Computed values

When Rb<sub>2</sub>CuAgHfTe<sub>4</sub> (#21) (1 GPa) is calculated with SCAN0, the calculated band-gap energy is 2.84 eV.
When Pt5S5O3 (Cm) is calculated with HSE, the calculated minimum direct energy gap is 1.054 eV.
When Fe<sub>5</sub>CoRh<sub>2</sub> (#131) is calculated with r²SCAN (remark: doubtful: it includes the strain energy of another functional's geometry), the energy relative to the ordered I4/mmm structure is -10.38 meV/atom.
When ScFeSb (#186) (NSP calculation) is calculated with r²SCAN (remark: doubtful: it includes the strain energy of another functional's geometry), the E − E<sub>FM</sub> (reference started ferromagnetic) is 558.9 meV per Fe atom.